Within r2SCAN shifted to the HSE06 gap, BaO7P2Sr [Pnma] is found to have a photon energy hν at the 1 per micron onset of direct absorption of 7.88 eV, a computed absorption onset relative to the band gap of 0.89 eV, a photon energy hν at the 10 per micron onset of direct absorption of 8.85 eV, an α_dir(589 nm) of 0.00 per μm and an ideal solar cell efficiency for a 0.5 μm thick absorber with direct absorption only of 0.0 %.
Ga3IrSi2Y3 [P-62m] was studied in DFT-r2SCAN, where its mean ε2 over 800–2500 nm (interband only, no Drude term) equals 13.